- 2H-stacked MoS2 (P63/mmc) in which niobium substitutes for 2% of the molybdenum atoms (impurity density 3.7×10²⁰ cm⁻³), bulk layered compound, periodic impurities in the neutral charge state, lattice vectors from r2SCAN+rVV10 before doping, SOC off: LAK on r2SCAN+rVV10 geometries (remark: not checked against measurements) Fermi level depth below the valence band maximum (undoped host, rigid-band approximation, same hole concentration) 0.243 eV, DOS at the Fermi level in the rigid-band approximation (undoped host, same hole density) 2.3e+21 per eV per cm³
- methylated amorphous SiO2 with 2.8 × 10¹⁴ Si-CH3/cm² and 1.4 × 10¹⁴ OH/cm² (SiOCH model), inhibitor layer of butyl(dimethylamino)dimethylsilane (bound by SiMe2(nBu)(NMe2) + H* → SiC6H15* + C2H7N), 1.45 nm² surface unit cell: rev-vdW-DF2//r2SCAN+rVV10 (remark: r2SCAN+rVV10 missed its lab check on layers' densities and losses; another form might fill its gaps; one patch of a glass that a learned potential made; the slab may have a lower form) saturated surface coverage, with filling stopped when sites run out or the energy gain per further molecule is more than 0.5 eV below that of the first 0.7 molecules per nm²
- 4H-SiC (P63mc) with B on 6.25% of the Si sites (3.0×10²¹ cm⁻³), periodic array of neutral dopants, site beside 4 C (hexagonal), at the undoped r2SCAN lattice, site symmetry 3m, no spin-orbit coupling: TASK on r2SCAN geometries (remark: not checked against measurements; another form is close in energy, and other methods may prefer it) root-mean-square matrix element for hole scattering by dopants, multiplied by the cell volume, at wavevector transfer 1.18 Å⁻¹ and 0.60 eV from the band edge 38 eV Å³
- hexagonal Pt-Pb compound PtPb (space group P63/mmc, No. 194): HSE06 (remark: not checked against measurements) G/A (ballistic) across (0001) 0.538 ×10¹⁵ S/m², G/A (ballistic) across (10-10) 0.820 ×10¹⁵ S/m², G/A (ballistic) across (11-20) 0.811 ×10¹⁵ S/m², G/A (ballistic) across (10-11) 0.724 ×10¹⁵ S/m², ballistic conductance per area, mean over all planes 0.717 ×10¹⁵ S/m²
- 4H-SiC, (H_i–B_C) defect complex, 4H polytype, 0 charge state, C site with 4 Si neighbors at 1.89 Å: r2SCAN (remark: such values missed their lab check; the frozen core may make Si's shifts 10 to 20% too large) initial-state Si 2p core-level shift (CLS) in binding energy vs. pristine bulk, mean over 2 atoms 1.8 Å from the defect centre 0.07 eV, initial-state Si 2p core-level shift (CLS) in binding energy vs. pristine bulk, mean over 2 atoms 2.3 Å from the defect centre -0.41 eV, initial-state Si 2p core-level shift (CLS) in binding energy vs. pristine bulk, mean over 2 atoms 3.1 Å from the defect centre 0.10 eV, Si 2p E_B(defective) − E_B(pristine) in the initial-state picture for an atom 4.9 Å from the defect centre -0.07 eV
- (Ca, Ti)-codoped w-AlN with Ca on 8.33% and Ti on 8.33% of cation sites, zero external stress, single Al40Ca4Ti4N48 SQS cell, concerted ferroelectric switching via layered hexagonal geometry: HSE06 on r2SCAN+rVV10 geometries computed E_gap (at the transition state) 2.39 eV
- amorphous HfO2 with 6.7 OH/nm², reaction O-H* + MoO2Cl2 → O-MoO2Cl* + HCl (first ligand exchange), surface cell area 1.19 nm²: rev-vdW-DF2//r2SCAN+rVV10 (remark: r2SCAN+rVV10 missed its lab check on barriers; one patch of a glass that a learned potential made; the saddle may be that of another motion) E_a from the adsorbed state 0.87 eV, transition state energy with respect to the isolated reactants -0.64 eV
- amorphous mixed oxide of indium, gallium and zinc in the atomic proportions 1:3:2, Ga atom (bonded to 4 O; 2.64 Å from the defect) at interstitial H (charge -1; as a hydroxyl; nearest metals Ga at 2.5 Å, Zn at 2.5 Å, Ga at 2.6 Å, In at 3.0 Å and Zn at 3.4 Å): r2SCAN (remark: such values missed their lab check; a learned potential made the glass; metals trap two of the electrons, and in HSE06 such forms are almost never as stable as charge +1; the sign means little, as η is near 1) ⁷¹Ga quadrupolar coupling constant C_Q -10.0 MHz, asymmetry parameter η of the electric field gradient tensor 0.90
- nitrogen vacancy (V_N) in the vicinity of the Al2O3/Al0.25Ga0.75N(0001) interface, 1.5 Å into the Al0.25Ga0.75N from interface 1, the Ga face, (0001), of Al0.25Ga0.75N against Al2O3, total charge +2, reaction: H in the N vacancy → the vacancy + H on a nearby anion: r2SCAN + harmonic transition-state theory (remark: one path at one site in one model; only H's modes are counted; no tunnelling; not checked against measurements) hydrogen-to-deuterium isotope effect on the forward reaction rate at 125 °C 1.4, hydrogen-to-deuterium isotope effect on the forward reaction rate at 400 °C 1.4
- Al-substituted m-phase ZrO2 (P21/c) with an Al cation fraction of 6.25% and a compensating O-vacancy fraction of 1.56%, Zr30Al2O63 SQS supercell, one configuration, matched to the polar phase's (001) plane at +3% biaxial strain, own lowest-energy orientation: r2SCAN (remark: not checked against measurements) smallest of the three pseudocubic lattice parameters 5.117 Å, intermediate pseudocubic lattice constant 5.206 Å, longest pseudocubic lattice constant 5.434 Å
- the aqueous cleavage of the Si-N bond of Si(CH3)(NH2)2-NHSiH3 (a cluster model of SiCN) by H3PO4, 3 further explicit waters, etchant at 1 mol/L, associative path: PBE0-D3(BJ)/SMD//B3LYP-D4 (remark: this method missed its lab check) relative free energy ΔG of the adduct INT3 at 25 °C with the separated reactants as reference -24.7 kJ mol⁻¹, G_rel of the 4th TS (2 hydrogen transfers, 25 °C, zero at separated reactants) -21.2 kJ mol⁻¹, ΔG of adduct intermediate IM4 with respect to the separate reactants at 25 °C -45.8 kJ mol⁻¹, Gibbs energy at 25 °C of the fifth transition state, in which the silicon–nitrogen bond breaks, measured from the separate reactants -28.9 kJ mol⁻¹, product-complex free energy at 25 °C, referenced to the free reactants -89.5 kJ mol⁻¹
- the gas-phase dissociative electron attachment e⁻ + TiHCl → TiH + Cl⁻: ωB97M-V//ωB97X-D3(BJ) (remark: not checked against measurements) thermochemical onset at 0 K 1.32 eV
- reaction Ti(Cp)* → Ti* + (Cp)* on Al-terminated Al3Ti(110): harmonic transition-state theory on rev-vdW-DF2 (remark: this method missed its lab check on barriers) log10 k_fwd (s⁻¹) at 200 °C -12.5, log10 k_fwd (s⁻¹) at 300 °C -8.0, log10 k_fwd (s⁻¹) at 400 °C -4.9, base-10 logarithm of the per-site reverse rate constant in s⁻¹ at 300 °C and unit coverages 8.9
- gas-phase ion-pair formation e⁻ + PH2(NEt2) → PH(NEt2)⁺ + H⁻ + e⁻: PBE0-D3(BJ)//ωB97X-D3(BJ) (remark: not checked against measurements) thermochemical onset at 0 K 8.96 eV
- HCN on Si/Ti-terminated Ti5Si3(0001): RPBE//rev-vdW-DF2 (remark: the same calculation in rev-vdW-DF2 missed its lab check on binding energies; its magnetic state may differ from rev-vdW-DF2's; the program warned about an electronic state) ΔG of adsorption at 200 °C and a pressure of 10 Pa, harmonic adsorbate model -1.94 eV, ΔG of adsorption at 300 °C and a pressure of 10 Pa, harmonic adsorbate model -1.68 eV, ΔG of adsorption at 400 °C and a pressure of 10 Pa, harmonic adsorbate model -1.41 eV
- perovskite-phase SrTiO3 with 1 yttrium and 1 niobium co-substituted for titanium in every 8 formula units, 0 K clamped monodomain response, lowest-energy atomic arrangement found, zero-stress geometry in P1, axes a_pc ≤ b_pc ≤ c_pc: PBEsol (remark: the same calculation in r2SCAN+rVV10 missed its lab check; the cell is polar, so this may be a frozen ferroelectric's response; omits the quantum motion that keeps real SrTiO3 non-polar) min. principal dielectric constant (static) 41.3, principal static dielectric constant ε_2 (ε_1 ≤ ε_2 ≤ ε_3) 56.6, static relative permittivity ε_r (maximum principal value) 61.7
- AlI on Al/Ni-terminated NiAl(110): detailed balance with unit sticking on rev-vdW-DF2 (remark: this method missed its lab check on binding energies) lg(k_des/s⁻¹) at T = 200 °C -8.8, lg(k_des/s⁻¹) at T = 300 °C -4.4, lg(k_des/s⁻¹) at T = 400 °C -1.4
- isolated neutral Cr–Ga atom pair, lowest electronic state found, classical scattering, repulsive part of the potential, vs. center-of-mass energy: scalar-relativistic ωB97M-V (remark: not checked against measurements) diffusion cross-section Q⁽¹⁾ at E = 100 eV 3.61 Å², diffusion cross-section Q⁽¹⁾ at E = 300 eV 2.16 Å², diffusion cross-section Q⁽¹⁾ at E = 1000 eV 1.10 Å², diffusion cross-section Q⁽¹⁾ at E = 3000 eV 0.571 Å²
- Re_Hf defect in a free-standing 1T-HfS2 monolayer: r2SCAN+rVV10 (remark: such values missed their lab check) trap level E_t − E_v (2+/+) -0.45 eV, trap depth E_c − E_t (2+/+) 2.08 eV, absolute (+2/+1) transition level (vacuum level = 0) -7.16 eV, trap level E_t − E_v (+/0) -0.08 eV, trap depth E_c − E_t (+/0) 1.71 eV, absolute (+1/0) transition level (vacuum level = 0) -6.79 eV
- bare TiN(100) versus amorphous SiO2 with 4.1 OH per nm², initial uptake of dicarbonyl(methylcyclopentadienyl)(nitrosyl)molybdenum with no inhibitor, precursor at 10 Pa: transition-state theory on rev-vdW-DF2//r2SCAN+rVV10 (no better than guessing on published processes) (remark: this method missed its lab check on sticking probabilities; first steps on ideal surfaces, not a film's selectivity; one patch of a glass that a learned potential made; the slab has a lower form; this approach missed its lab check on selectivity; uptake on TiN(100) may be too high) base-10 logarithm of the TiN(100)-to-SiO2 uptake rate ratio at 150 °C 15.3, base-10 logarithm of the TiN(100)-to-SiO2 uptake rate ratio at 250 °C 13.4, base-10 logarithm of the TiN(100)-to-SiO2 uptake rate ratio at 350 °C 12.0
- reaction Al(CH3CH(CH2)CH3)3I* + Cu* → Al(CH3CH(CH2)CH3)2I* + Cu(CH3CH(CH2)CH3)* on Al-terminated θ-CuAl2(001): optB88-vdW//rev-vdW-DF2 (remark: this method puts whole depositions too far uphill; the surface itself rearranges) ΔE_rxn (species adsorbed separately) -0.26 eV
- the aqueous cleavage of the Si-N bond of Si(NHSiH3)2F-NHSiH3 (a cluster model of silicon nitride) by H3PO4 with H3O⁺, 3 further explicit waters, etchant at 1 mol/L, its parts already together, associative path: B3LYP-D4/C-PCM (remark: this method missed its lab check; ωB97M-V's Si-N barriers are far below those from measured etch rates) free energy rise between the two structures that determine the ωB97M-V barrier (25 °C) 24.2 kJ mol⁻¹
- CHCCHCCH adsorbed on the (100) facet of RuAl with Al as the terminating layer: optB88-vdW//rev-vdW-DF2 (remark: the same calculation in rev-vdW-DF2 missed its lab check) formation energy referenced to gas-phase CH4 and H2 6.63 eV
- TiN(111), with a full layer of O in the places of the next N, and H on one O in three: r2SCAN on r2SCAN+rVV10 geometries (remark: an idealized termination) WF 3.48 eV
- gaseous trifluoroacetylacetone (enol) (Htfac), C atom (bonded to O and 2 C; C-O 1.24 Å, C-C 1.41 to 1.54 Å), isolated molecule: r2SCAN on r2SCAN+rVV10 geometries Bader atomic charge q(C) in the electronic ground state 0.89 e, C Bader charge (core-hole state, incl. hole charge) -0.20 e
- H_i point defect near the interface of a-Al2O3 on a-InGaZn4O7, z = 3.9 Å into a-InGaZn4O7 (z = 0 at interface 2), nearest bonded atoms 1 O at q = +1, 1 In and 1 Zn at q = -1, ε_F = ε_VBM of a-InGaZn4O7, μ set by molecular H2: HISS (remark: one site in one model; includes a wider rearrangement of the stack; its depth differs with its charge; not checked against measurements) E_form(q = +1) -3.06 eV
- tetragonal Pt2Si (platinum silicide) (space group I4/mmm, No. 139), Si_i center, lowest-energy non-dumbbell interstitial found, in an open site: r2SCAN relaxation volume V_rel calculated with a supercell of 96 lattice sites 11.9 Å^3, Q_Bader(Si_i) 1.44 e
- hydroxylated hexagonal La2O3(0001) (10.0 OH nm⁻²), reaction O-H* + AlCl3 → O-AlCl2* + HCl (first ligand exchange), surface cell area 1.20 nm²: transition-state theory on r2SCAN+rVV10 (remark: this method missed its lab check on barriers; the products lie above the transition state; the saddle may be that of another motion) log10 k (s⁻¹) for barrier crossing starting from an intermediate, 100 °C -3.5, log10 k (s⁻¹) for barrier crossing starting from an intermediate, 200 °C 0.1, log10 k (s⁻¹) for barrier crossing starting from an intermediate, 300 °C 2.5, log10 k (s⁻¹) for barrier crossing starting from an intermediate, 400 °C 4.2
- reaction CH3C(CH)C(CH2)CH3* + O* → CH3C(CH)C(CH)CH3* + OH* on the Ru(10-11) surface: RPBE//rev-vdW-DF2 E_a relative to separately adsorbed reactants 1.26 eV
- bare (111)-oriented copper surface, ordered monolayer of the carboxylic acid C3H6O2 (R-COOH → RCOO* + ½ H2, R = ethyl): rev-vdW-DF2 (remark: not checked against measurements; a small difference, which magnifies errors) grafting energy per additional molecule between grafting densities of 3.64 and 4.55 nm⁻² (negative = favourable) -0.9 eV, grafting energy per additional molecule between grafting densities of 4.55 and 5.21 nm⁻² (negative = favourable) -0.4 eV
- bare W(110), reaction HfCpCl3 → C5H4Cl3Hf* + H* (by C-H scission; HfCpCl3 = trichloro(cyclopentadienyl)hafnium) at a full inhibitor layer of acetic acid (bound by AcOH → C2H3O2* + ½ H2; 7.4 per nm²), 1.48 nm² cell, gas at 10 Pa: transition-state theory on optB88-vdW//r2SCAN+rVV10 (remark: not checked against measurements; from a constrained structure, not a true saddle; the final products' energy is unknown; the inhibitors move aside, over an unknown barrier; with estimated vibrations) log10 of the net turnover frequency in s⁻¹ at 150 °C, neglecting competing reactions -60.5, log10 of the net turnover frequency in s⁻¹ at 250 °C, neglecting competing reactions -49.3, log10 of the net turnover frequency in s⁻¹ at 350 °C, neglecting competing reactions -41.6
- Co-doped antipolar orthorhombic Pbca ZrO2 with 9.38% Co on the cation sites and 4.69% charge-compensating O vacancies on the O sites, σ = 0, single SQS configuration, Zr29Co3O61: HSE06 on r2SCAN+rVV10 geometries (remark: not checked against measurements) highest occupied state relative to that of the ferroelectric Pca2_1 phase (anion alignment) -0.06 eV, conduction band minimum relative to that of the polar Pca21 phase (aligned at the anions) -0.15 eV